DFT results

## ordered Hf<sub>0.5</sub>Zr<sub>0.5</sub>O<sub>2</sub> (space group #7), substitutional Ga on the Hf site next to substitutional Ta on the Hf site, polar orthorhombic phase, Hf and Zr in alternate (001) planes, charge +1, spin 1/2, about C1 symmetry, nucleus: Ta with 7 O at 1.92 to 2.27 Å, part of the defect, 4.22 Å from the atom with the most spin
HSE06 hybrid DFT results
remark: transition-metal guests' couplings missed their lab check; a lower, rearranged state exists; the isotropic part lacks core polarization; in a test radical the isotropic part was over 25% off the all-electron value
anisotropic hf constant b(¹⁸¹Ta) (defined by A∥ = a + 2b): 0.39 MHz

## monoclinic ZrO<sub>2</sub>, substitutional Sc on the Zr site next to substitutional Ta on the Zr site, charge +1, spin 1/2, about C1 symmetry, nucleus: Ta with 7 O at 1.94 to 2.22 Å, part of the defect, 4.83 Å from the atom with the most spin
HSE06 hybrid DFT results
remark: transition-metal guests' couplings missed their lab check; the isotropic part lacks core polarization; in a test radical the isotropic part was over 25% off the all-electron value
anisotropic hf constant b(¹⁸¹Ta) (defined by A∥ = a + 2b): 0.05 MHz